crystal & symmetry & method & remark & formation energy [eV/atom] \\
\hline
monoclinic C$_{7}$H$_{6}$As$_{2}$ & P2$_{1}$ & r2SCAN+rVV10 & doubtful: it includes the strain energy of another functional's geometry & 0.11 \\
tetragonal RbCO & I4/mmm & GGA-PBEsol & - & -0.86 \\
hexagonal yttrium monotelluride & P$\bar{6}$m2 & DFT-LDA & - & -1.40 \\
Pb2CdO3 & I4/mmm & GGA-PBEsol & - & -1.05 \\
tetragonal Nb$_{4}$Re & I4/m & r²SCAN & - & -0.19 \\
monoclinic Cd$_{3}$Zn$_{4}$Te$_{7}$ & Cm & HSE & - & -0.60 \\
monoclinic YScTe$_{4}$ & C2/m & mBEEF & doubtful: it includes the strain energy of another functional's geometry & -1.19 \\
cubic CoNi$_{5}$O$_{8}$ & F$\bar{4}$3m & GGA-PBEsol & doubtful & -0.94 \\
monoclinic Al$_{6}$N$_{2}$P$_{3}$Sb & Pm & OFR2 & doubtful: it includes the strain energy of another functional's geometry & -0.61 \\
cubic PuGa & Pm$\bar{3}$m & PET-OMat-S (machine-learned potential) & - & -0.37 \\
orthorhombic CsMg$_{2}$Zn$_{2}$As$_{3}$ & Pmmm & HSE & doubtful: it includes the strain energy of another functional's geometry & -0.61 \\
rhombohedral Y$_{3}$Se$_{4}$ & R$\bar{3}$m & optB86b-vdW & doubtful: it includes the strain energy of another functional's geometry & -1.85 \\